Calculated properties

| compound | symmetry | system | method | remark | γ_surf [J m-2] |
|---|---|---|---|---|---|
| yttrium scandium antimonide (YScSb) | P4/nmm | (100) surface plane, 6.4-Å-thick slab | HSE03 | doubtful: it includes the strain energy of another functional's geometry | 1.20 |